compound, symmetry, system, theory, result
ordered PdGe0.5Si0.5, P2_1/m, -, optB86b-vdW, D(E) averaged from about 0.2 eV below to about 0.2 eV above E_F 0.271 states/eV per atom
CdZnO2, P4mm, on the lattice of CdSnO2, r2SCAN+rVV10, D(E) averaged from about 0.2 eV below to about 0.2 eV above E_F 0.160 states/eV per atom; average electron speed at the Fermi level 4.609 10⁵ m/s
indium copper oxide (InCu3O2), R-3m, -, DFT (PBE), D(E) averaged from about 0.2 eV below to about 0.2 eV above E_F 0.073 states/eV per atom
Ti3Al5 intermetallic, Pmmm, -, DFT (PBEsol), D(E) averaged from about 0.2 eV below to about 0.2 eV above E_F 0.592 states/eV per atom